{"formula": "InAlO3", "sg": "R3c, rhombohedral", "case": "zinc-for-aluminum substitution, 1 out of 8", "xc": "DFT-PBE", "remark": "doubtful: it includes the strain energy of another functional's geometry", "substitution energy [eV]": 5.7}
{"formula": "antifluorite Na2O", "case": "lithium-for-sodium substitution, 1 out of 32", "xc": "SevenNet-l3i5+D3(BJ) (machine-learned potential)", "substitution energy [eV]": -0.4}
{"formula": "CsRbIn2Te4", "sg": "C2, monoclinic", "case": "phosphorus-for-tellurium substitution (site 2 of 2), 1 out of 16", "xc": "DFT-PBE", "remark": "doubtful: it includes the strain energy of another functional's geometry", "substitution energy [eV]": 1.9}
{"formula": "Ge3Si3N8", "sg": "R3, rhombohedral", "case": "oxygen-for-nitrogen substitution (next to 2 Ge and 1 Si), 1 out of 16", "xc": "DFT-PBE", "substitution energy [eV]": -0.5}
{"formula": "Ta6SnPb", "sg": "Pm-3, cubic", "case": "gallium-for-lead substitution, 1 out of 4", "xc": "DFT-PBEsol", "remark": "doubtful", "substitution energy [eV]": -1.3}
{"formula": "Sn2Ge3Si3", "sg": "P1", "case": "Ga substituting for Si (site 4 of 6), 1 in 12", "xc": "DFT-PBE", "remark": "doubtful: it includes the strain energy of another functional's geometry", "substitution energy [eV]": -0.1}
{"formula": "Al4PAs2Sb", "sg": "P-42m, tetragonal", "case": "tellurium-for-phosphorus substitution, 1 out of 4", "xc": "PET-OMAD-S (machine-learned potential)", "substitution energy [eV]": 0.3}
{"formula": "tellurantimony (Sb2Te3)", "case": "iodine-for-tellurium substitution (3-fold site), 1 out of 21", "xc": "PET-OMAD-S (machine-learned potential)", "remark": "doubtful: it includes the strain energy of another functional's geometry", "substitution energy [eV]": -0.4}
{"formula": "marcasite-type RuAs2", "sg": "Pnnm, orthorhombic", "case": "iridium-for-ruthenium substitution, 1 out of 8", "xc": "PET-OMat-S+D3(BJ) (machine-learned potential)", "substitution energy [eV]": -0.2}
{"formula": "SiGe", "sg": "P21", "case": "Sb substituting for Si (site 7 of 8), 1 in 16", "xc": "DFT-r2SCAN", "remark": "doubtful", "substitution energy [eV]": 1.0}
{"formula": "WGeSi", "sg": "I4mm", "case": "Al substituting for Ge, 1 in 9", "xc": "optB88-vdW", "remark": "doubtful: it includes the strain energy of another functional's geometry", "substitution energy [eV]": -0.8}
{"formula": "rock-salt ZrN", "sg": "Fm-3m, cubic", "case": "sulfur-for-nitrogen substitution, 1 out of 16", "xc": "DFT-PBE", "remark": "doubtful: it includes the strain energy of another functional's geometry", "substitution energy [eV]": 2.4}